Simulation summary

| Crystal | Space group | System | measured | Theory | Remark | E_vac − E_CBM [eV] |
|---|---|---|---|---|---|---|
| GaInSb2(11-20) surface | P3m1 | 4.5 Å thick film | - | PBE | - | 3.7 |
| AlAs2In4Sb3(11-20) surface | R3m | 4.5 Å thick film | - | r2SCAN | - | 3.6 |
| beta-silicon nitride(0001) surface | - | 5.9 Å thick film | Si3N4 (amorphous): electron affinity = 2.1 eV | PW91 | - | 3.9 |
| PtO2 | P63mc | sheet, 5 layers | - | PBE0@PBE | doubtful | 4.8 |
| pyrite-type zinc diselenide(110) surface | - | 6.6 Å thick film | - | PBE | - | 4.2 |
| GeO4Sn(010) surface | P2_1/c | 9.3 Å thick film | - | SCAN | - | 6.3 |
| 2H-copper gallium oxide(11-20) surface | - | 7.4 Å thick film | - | PBEsol | - | 4.1 |
| CuPt-ordered InGaAs2 | R3m | (11-20) surface, 4.2 Å film | - | PBE | - | 3.7 |
| SeSnTe | - | two-dimensional (2D) nanosheet | - | PBE | doubtful | 5.3 |
| AsBeGeP(11-20) surface | R3m | 3.8 Å thick film | - | LDA | - | 4.6 |
| alpha-germanium(111) surface | - | 13.1-Å-thick slab passivated with hydrogen | - | LDA | - | 3.4 |
| InGa2Al2As5 | Cm | (010) surface, 6.2 Å film | - | HSE06@PBE | - | 4.5 |
| Mo2S3Se | C2/m | two-dimensional (2D) nanosheet, 2 ML | - | HSE06@PBE | - | 4.1 |
| Hf2N2O | C2/c | (001) surface, 7.2 Å film | - | PBEsol | - | 4.1 |
| tetragonal calcium tungsten oxide(001) surface | - | 8.6 Å thick film | - | PBE | - | 3.7 |
| GaAl3PAs3 | R3m | (11-20) surface, 10.0 Å film | - | HSE06 | - | 4.3 |
| MgS5Zn4(100) surface | Imm2 | 5.7 Å thick film | - | LDA | - | 3.5 |
| PbSnTe2(110) surface | P4/mmm | 13.0 Å thick film | - | HSE06@PBE | - | 3.3 |
| AlAs2Ga2P(100) surface | I-4m2 | 4.0 Å thick film | - | HSE06@PBE | - | 3.4 |
| BiSbSe2Te | R3m | two-dimensional (2D) nanosheet, 2 ML | - | HSE03 | doubtful: the run may have ended in a false, metastable or unconverged electronic or spin state | 4.8 |
| S2Se4Sn3 | C2/m | two-dimensional (2D) nanosheet, 2 ML | - | r2SCAN+D3(BJ) | - | 5.2 |
| magnesia (MgO) | F-43m | (110)-oriented surface, 11.2 Å thick film | MgO (Fm-3m): electron affinity = 1 eV | HSE06@PBE | - | 2.3 |
| NbOBrI | C2 | sheet, 1 layer | - | r2SCAN+rVV10 | - | 4.5 |
| Bi3SbSeTe5(010) surface | Cm | 4.3 Å thick film | - | optB88-vdW | - | 3.6 |
| Sb2Se2Te | R3m | sheet, 3 layers | - | PBE+D2 | doubtful | 5.3 |
| alpha-stannous oxide | P4/nmm | two-dimensional (2D) nanosheet, 3 ML | SnO (P4/nmm): electron affinity = 3.8 eV (printed film about 4 nm thick, UPS) | revPBE+D3(BJ) | - | 3.7 |
| Al2AsGaP2(010) surface | Imm2 | 11.7 Å thick film | - | PBE | - | 4.3 |
| Mg3S4Zn(110) surface | P4/mmm | 5.1 Å thick film | - | RPBE | - | 2.9 |
| Pb4S2Se3Sn(11-20) surface | R-3m | 6.5 Å thick film | - | PBE | - | 3.9 |
| MgSeSrTe(11-20) surface | R3m | 8.7 Å thick film | - | AM05 | - | 2.4 |
| In3P2As | I-4m2 | (100) surface, 6.3 Å film | - | HSE06@PBE | - | 4.4 |
| zinc-blende indium bismuthide(110) surface | - | 11.8 Å thick film | - | PBEsol | - | 4.1 |